- ordered Hf<sub>0.5</sub>Zr<sub>0.5</sub>O<sub>2</sub> (Pc), C<sub>O</sub>-La<sub>Zr</sub> associate, chemically ordered alloy, most stable configuration at every charge state: DD-r²SCAN (remark: its two charges lie on unlike sites or axes; not checked against measurements) transition level ε(−/0) measured from the VBM 3.76 eV, pressure coefficient of the energy separation from the VBM up to the (0/-1) level 6 meV/GPa, rate of change with pressure of E<sub>C</sub> − E<sub>T</sub> for the (0/-1) level 8 meV/GPa